Simulation summary

r2SCAN+SOC gives monoclinic BiGaSnO₅ (C2/c) a spin-orbit-induced spin splitting in the valence band of 0.00 meV, a VB spin-splitting coefficient α of 0.00 eV Å, a conduction-band spin splitting Δ_c of 0.00 meV and a CB spin-splitting coefficient α of 0.00 eV Å.
r2SCAN meta-GGA gives tetragonal La₂Pt₄Zn₃Al (P4̄m2) a wavelength of the dip in R(λ) of 510 nm and a reflectance at the local minimum of the reflection spectrum of 45 %.
r2SCAN meta-GGA gives orthorhombic MnP₂ (manganese diphosphide) (Pnnm) a bulk modulus of 115 GPa.
r2SCAN meta-GGA predicts that Pt6InSn (P4/mmm) has a bulk modulus of 222 GPa.